Simulation summary

| formula | symmetry | system | functional | remark | result |
|---|---|---|---|---|---|
| Li2NbO6Ta | R-3 | uniaxial strain ε = +1.5% along [0001] | MS2 | doubtful | directionally averaged hole effective mass (harmonic mean) 1.855 m0 |
| Ta2O5 | Pmmn | -1.5% biaxial strain in the (100) plane | DFT-PBEsol | - | directionally averaged hole effective mass (harmonic mean) 2.041 m0; strain-induced change in total energy 9.801 meV/atom; average in-plane stress (tensile positive) -7.552 GPa |
| ordered Sn0.75Si0.25C | P-43m | +1.6% biaxial strain parallel to (001) | DFT (LDA) | - | directionally averaged hole effective mass (harmonic mean) 0.506 m0; strain-induced change in total energy 5.769 meV/atom; average in-plane stress (tensile positive) 4.040 GPa |
| CaO6Sn2Sr | P4/mmm | - | RPBE | doubtful | directionally averaged hole effective mass (harmonic mean) 1.049 m0 |
| ordered MoS0.5Se1.5 | Pmn2_1 | - | optB88-vdW | - | directionally averaged hole effective mass (harmonic mean) 0.878 m0 |
| Al2LaLuO6 | I-42m | - | PBE+D3(BJ) | - | directionally averaged hole effective mass (harmonic mean) 1.108 m0 |
| GaS | - | nanosheet | DFT-PBEsol | doubtful | directionally averaged hole effective mass (harmonic mean) 3.452 m0 |
| AuKLi2O2 | I4mm | - | mBJ | doubtful | directionally averaged hole effective mass (harmonic mean) 2.391 m0 |
| ordered Hf0.5Zr0.5O2 | P2_1/m | +0.8% biaxial strain parallel to (001) | DFT-PBEsol | - | directionally averaged hole effective mass (harmonic mean) 1.186 m0; strain-induced change in total energy 1.104 meV/atom; average in-plane stress (tensile positive) 2.323 GPa |
| CuGe2Na2O6 | P2_1/c | - | PBE+U+D3(BJ) | doubtful | directionally averaged hole effective mass (harmonic mean) 8.059 m0 |
| Ba3HfO9Zr2 | Cmmm | -3% biaxial strain parallel to (001) | DFT-PBE | doubtful | directionally averaged hole effective mass (harmonic mean) 1.151 m0 |
| SrCaZr2O6 | P4/mmm | - | PBE+U | doubtful | directionally averaged hole effective mass (harmonic mean) 1.283 m0 |